First-principles data

Compound	Symmetry	Case	Functional	Remark	Result
clean silver (111) surface	-	ordered monolayer of the amine C12H27N (R-NH2 → RNH2*, R = dodecyl), grafting density 4.63 molecules/nm², 1 per simulation cell	rev-vdW-DF2	this kind of calculation missed its lab check; such tilts were far too large	angle between the chain axis and the surface normal 37 degrees
layered hexagonal (held flat) AlN with Be on 25% of the cation sites and Hf on 25% of the cation sites	-	stress-free, one quasi-random Al24Be12Hf12N48 cell	r2SCAN+rVV10	-	CN_eff(N) 3.8; mean bond distance of N to its bonded neighbours 1.924 Å
a regular Si-Si bond with added 2 F near the interface of SiO2 on Si0.5Ge0.5(001) strained to Si	-	1.6 Å into the Si0.5Ge0.5 from interface 1	r2SCAN	one site in one model; one charge is only metastable; its depth differs with its charge; the same calculation in HSE06 missed its lab check	thermodynamic charge transition level ε(+1/0) referenced to the Si0.5Ge0.5 valence band maximum -1.24 eV
NiCl dissociation (NiCl* → Ni* + Cl*) on NiSi2(111), Si terminated, at a Ni precoverage of 15.6 per nm²	-	supercell area of 1.15 nm²	optB88-vdW//rev-vdW-DF2	this method puts whole depositions too far uphill	ΔE of reaction with adsorbates at infinite separation 0.62 eV
F/AlN(0001) at θ = 0.75 F per surface Al	-	surface F atom (bonded to Al, and to Al of the adsorbate; 0.1 Å below the adsorbate-free surface's top heavy atom) beside intact adsorbed AlMe3, at a coverage of 1.00/nm²	HSE06 ΔSCF on r2SCAN+rVV10 geometries	its lab check passed, but had no case like this; the slab has an unscreened polarization field; the slab's own field lowers the top's lines by roughly 0.55 eV against the substrate's; a bond of the surface opens	F 1s core ionization energy (relative to the vacuum level of the surface with no adsorbate, calibrated using one experimental peak) 693.26 eV
rutile TiO2	P42/mnm	Tc on Ti's site, charge -1, spin 1, about D2h symmetry, nucleus: Ti with 6 O at 1.93 to 1.99 Å, 3.58 Å from the atom with the most spin, mean of 4 alike	HSE06	hardly checked against measurements for such a metal; much of the isotropic part may be the PAW potential's error; the orbital term is left out, and may be large	smallest-magnitude principal value of the ⁴⁷Ti hyperfine tensor -0.01 MHz; ⁴⁷Ti hyperfine matrix eigenvalue with the second-largest absolute value -0.34 MHz; ⁴⁷Ti principal hyperfine coupling constant (largest in magnitude) -0.96 MHz; core-polarization contribution to the ⁴⁷Ti isotropic hyperfine coupling 0.58 MHz
extra Rh atom in densified amorphous SiO2	-	charge q = 0, average of all cells	HSE06 on r2SCAN geometries	not checked against measurements; the glass is a bond-switching model	energy barrier to migrate 10 Å from the most stable site 0.98 eV
indium zinc oxide (amorphous, 2 In per 1 Zn)	-	O atom (bonded to 3 In; 2.98 Å from the defect) at interstitial H (charge +1; as a hydroxyl; nearest metals In at 2.6 Å, Zn at 2.6 Å, In at 2.7 Å, In at 2.7 Å and In at 3.0 Å)	LAK on r2SCAN geometries	such values missed their lab check; a learned potential made the glass; includes a lasting rearrangement of the glass	nuclear quadrupole coupling constant C_Q of ¹⁷O 3.51 MHz
aqueous cleavage of the Si-Si bond of SiF3-SiH2CH3 (a cluster model of carbon-doped silicon) by water	-	pure water, 3 explicit water molecules added, via the associative pathway	LC-ωPBE-D3(BJ)/SMD//B3LYP-D4	this method missed its lab check	free energy of the pre-reaction complex with respect to the isolated reactants at 25 °C 23.2 kJ/mol; Gibbs free energy change at 25 °C from the separated reactants to transition state 1 (Si-O bond-forming step) 22.3 kJ/mol; Gibbs free energy of the first intermediate (adduct) relative to the separated reactants at 25 °C 16.6 kJ/mol; relative free energy of TS2 at 25 °C (Si-O bond formation, separated reactants taken as zero) 47.8 kJ/mol; ΔG of the second intermediate vs. separated reactants (adduct, 25 °C) 39.3 kJ/mol; Gibbs energy of the third transition state relative to the separated reactants (Si-Si breaks and H transfer, 25 °C) 132.6 kJ/mol
initially bare Si0.5Ge0.5(100), with buckled dimers (p(2×2)), after adsorbing 6.5 HF per nm²	-	removal of one surface atom as SiF3(g), 1.23 nm² cell	RPBE//r2SCAN+rVV10	not checked against measurements; a rebuilt layer, which a real surface needn't reach; an upper bound; one random arrangement of the alloy	energy of removal at the most favourable site found, using surface ligands where any are needed 2.42 eV
alpha-alumina	-	Ni_Al defect, charge -2, spin 1/2, about C1 symmetry, nucleus: O with 3 Al at 1.77 to 1.87 Å and 1 Ni at 2.00 Å, 2.0 Å from the atom with the most spin	HSE06	-	isotropic ¹⁷O HFCC -6.12 MHz; electron–nuclear dipolar coupling constant T for ¹⁷O (A∥ = A_iso + 2T) -2.10 MHz; ¹⁷O CQ 2.19 MHz; asymmetry parameter η 0.75; spin density integrated over the atom's Voronoi cell 0.004 electrons; s-orbital spin population in the atom's PAW sphere 0.001 electrons
zinc-blende cadmium telluride	F-43m	Si_i defect, chemical potentials referenced to the elemental phases	rev-vdW-DF2 with HSE06 band edges	a lower state may be missing; not checked against measurements	formation energy ΔEf with the Fermi level at the center of the bandgap 2.41 eV; stable charge state q at midgap EF 2 e
A-type lanthanum oxide	-	Ni_La defect, total magnetization (μB): 3 for q = 0, 2 for q = -1	HSE06	-	mass-weighted displacement ΔQ between charge states 0 and -1 2.42 amu^½ Å; maximum displacement of any atom between the q = 0 and q = -1 geometries 0.20 Å
SiH3–H bond-breaking step SiH4* → SiH3* + H* on Si-terminated t-MoSi2(112) with 4.0 PF3 nm⁻² preadsorbed	-	supercell area of 1.24 nm²	RPBE//rev-vdW-DF2	the layer has a lower arrangement that the search missed; the surface itself rearranges; counts from the reactant's rearranged layer; the top may be too high, as its layer is in a higher form than the reactant's; the search may have missed a lower arrangement of the layer	transition-state energy relative to the gas-phase reactant 1.14 eV; transition-state destabilization relative to the clean surface, both energies referenced to the gas (positive = less stable) 0.44 eV
bare Mo(110) surface	-	surface Mo atom (bonded to H and 10 Mo, and to C of the adsorbate; level with the adsorbate-free surface's top heavy atom; one of 2 alike) beside reacted SiMe3F (split into C2H6FSi (on Mo) and CH3 (on Mo)), at a coverage of 0.89/nm²	r2SCAN+rVV10	other products may be lower	length of the Mo–H bond 2.10 Å; smallest bond length d(Mo–Mo) 2.66 Å; maximum bond distance r_max(Mo–Mo) 3.16 Å; interatomic distance of the Mo-C bond (substrate to adsorbate) 2.36 Å
initially adsorbate-free Al(100) slab with F added at an areal density of 0.8 nm⁻²	-	recoil ejection of Al from the surface, out-of-plane outward kick to Al, surface bonds 8 Al-Al and 1 Al-F, 1.16 Å below the highest atom, 1.27 nm² cell, T 0 K	r2SCAN molecular dynamics	not checked against measurements	estimated residual outward kinetic energy of Al after escape, for a recoil energy of 4.996 eV 0.11 eV; estimated residual outward kinetic energy of Al after escape, for a recoil energy of 5.347 eV 0.45 eV; estimated residual outward kinetic energy of Al after escape, for a recoil energy of 6.576 eV 1.60 eV
TaAl3 (tantalum trialuminide)	I4/mmm	D0₂₂, shear (001)/[010], all other stress components relaxed	r2SCAN	-	deformation energy (21% strain in shear) 211.4 meV per atom
amorphous In-Ga-Zn oxide (In:Ga:Zn = 2:1:3)	-	O atom (bonded to 4 Zn; 3.16 Å from the defect) at an O vacancy (charge 0; the missing O was bonded to 1 In and 3 Zn; nearest metals In at 1.4 Å, Zn at 1.9 Å, Zn at 2.0 Å, Zn at 2.2 Å and Zn at 3.2 Å)	r2SCAN	not checked against measurements; a learned potential made the glass; with the core hole its sign may differ	initial-state O 1s core-level binding energy shift relative to the O average in the defect-free film -0.22 eV; initial-state O 1s core-level binding energy shift relative to the same atom in the defect-free structure -0.07 eV
the gas-phase dissociative ionization e⁻ + AsCl2(OiPr) → AsCl(OiPr)⁺ + Cl + 2 e⁻	-	-	CCSD(T)//ωB97X-D3(BJ)	not checked against measurements	minimum energy thermochemically required for the reaction at 0 K 10.87 eV
amorphous In-Zn oxide (In:Zn = 1:1)	-	O atom (bonded to 4 Zn; 3.49 Å from the defect) at an O vacancy (charge +2; the missing O was bonded to 1 In and 2 Zn; nearest metals Zn at 2.0 Å, In at 2.1 Å, Zn at 2.4 Å, Zn at 3.4 Å and Zn at 3.4 Å)	r2SCAN	not checked against measurements; a learned potential made the glass; includes a lasting rearrangement of the glass; without the cell's charged background, about 0.2 eV higher per unit of positive charge; with the core hole its sign may differ	initial-state O 1s core-level binding energy shift relative to the O average in the defect-free film 0.23 eV; initial-state O 1s core-level binding energy shift relative to the same atom in the defect-free structure 0.18 eV
gallium zinc oxide (amorphous, 1 Ga per 2 Zn)	-	9 non-hydroxyl O atoms (those within 4 Å of the defect) at interstitial H (charge +1; as a hydroxyl; nearest metals Ga at 2.3 Å, Zn at 2.4 Å, Ga at 2.4 Å, Ga at 2.6 Å and Zn at 2.7 Å)	r2SCAN	not checked against measurements; a learned potential made the glass; without the cell's charged background, about 0.2 eV higher per unit of positive charge	mean initial-state chemical shift in O 1s binding energy with respect to the same sites in the defect-free host 0.14 eV
Cu(P(CH3)3)(acac) adsorbed on Al/Cu-terminated θ-CuAl2(101)	-	acac: acetylacetonate	r2SCAN+rVV10//rev-vdW-DF2	the same calculation in rev-vdW-DF2 missed its lab check; some starts fell apart, so it may be short-lived	ΔE_ads (negative for stable adsorption) -3.04 eV; formation energy (reference states: Cu(s), CH4(g), H2O(g), PH3(g), H2(g)) 4.86 eV
GaF3(01-12) (5-fold-coordinated site)	-	ligand transfer F* + NbCl5 → Cl* + NbFCl4, which hands Cl to a top Ga atom (originally bonded to 5 F), 2.01 nm² supercell	r2SCAN+rVV10	not checked against measurements	E(most strongly bound state found) − E(separated reactants) -2.41 eV
GaClF2 + HCl → GaCl2F + HF TS (protolysis, gas phase)	-	singlet reaction channel	ωB97X-D3(BJ)	-	imaginary-mode wavenumber (magnitude) 513 cm^-1; Hirshfeld fragment charge (first reactant) -0.11 e
substitutional Ag on the Ru site in amorphous Ru50Ti50	-	unweighted average over sites	r2SCAN	not checked against measurements; a learned potential made the glass; sites were chosen for an easy hop of the host's atom	binding energy of the solute–V_Ru pair at neighbouring sites (positive = bound) 0.05 eV
CuCl(110)	-	reaction Cu(CH3CN)* + CH3CN(g) → Cu(CH3CN)2* at a top Cu atom (originally bonded to 3 Cl), 1.60 nm² cell	r2SCAN+rVV10	not checked against measurements; the whole slab distorted, so it may not be the real surface	energy change on ligand uptake -1.00 eV
amorphous In-Ga oxide (In:Ga = 1:5)	-	Ga atom (bonded to 4 O; to 5 O without the defect; 2.19 Å from the defect) at an O vacancy with one H 4.1 Å away (charge +1; as H on metal; the missing O was bonded to 3 Ga; the metals nearest to the vacant site are Ga at 2.2 Å, Ga at 2.6 Å, Ga at 2.9 Å, Ga at 3.1 Å and Ga at 3.1 Å)	r2SCAN	such values missed their lab check; a learned potential made the glass	⁷¹Ga quadrupole coupling C_Q (eQV_zz/h) -16.0 MHz; electric field gradient asymmetry parameter 0.41
4H-silicon carbide	P63mc	Cd_Si defect, 4H polytype, charge +1, spin 3/2, on the hexagonal site of Si, about C3v symmetry, nucleus: Cd with 4 C at 2.17 to 2.18 Å, part of the defect, 2.17 Å from the atom with the most spin	PBEsol on HSE06 geometries	-	spin density integrated over the atom's Voronoi cell 0.211 electrons
Ru(hfac)2(CO)2 adsorbed on Ru(0001) precovered with 15.7 Zn per nm²	-	1.59 nm² cell, hfac: hexafluoroacetylacetonate	RPBE//rev-vdW-DF2	the same calculation in rev-vdW-DF2 missed its lab check on clean surfaces; the clean surface was searched harder than the layer; it binds differently on the clean surface	ΔE_ads relative to the clean surface (positive = weaker adsorption) -0.78 eV
ordered Hf0.5Zr0.5O2	Cmmm	Sr_Zr defect	r2SCAN	-	Bader charge on Sr for defect charge state q = 0 1.58 e; Bader charge on Sr for defect charge state q = -2 1.59 e
distorted form of the adsorbate-free c-TaN(100) surface	-	C atom (in C2H6N; bonded to 3 H and N; one of 2 alike) of reacted Sn(NMe2)4 (split into C6H18N3Sn (on Ta) and C2H6N (on Ta)), at a coverage of 0.65/nm²	PBEsol ΔSCF on r2SCAN+rVV10 geometries	not checked against measurements; the thin slab distorts; the surface is metastable, as it has a lower form; the slab is probably too thin, so it may be 0.4 eV off; other products may be lower	vacuum-referenced C 1s binding-energy shift (using the adsorbate-free surface work function) relative to C bonded to 3 H and N in gaseous Sn(NMe2)4 -1.62 eV
gallium zinc oxide (amorphous, 1 Ga per 5 Zn)	-	Zn atom (bonded to 4 O; 3.79 Å from the defect) at an O vacancy (charge 0; the missing O was bonded to 4 Zn; nearest metals Zn at 1.6 Å, Zn at 1.7 Å, Zn at 1.7 Å, Zn at 2.0 Å and Zn at 3.1 Å)	r2SCAN	such values missed their lab check; a learned potential made the glass; the sign means little, as η is near 1	⁶⁷Zn quadrupole coupling C_Q (eQV_zz/h) 19.2 MHz; electric field gradient asymmetry parameter 0.94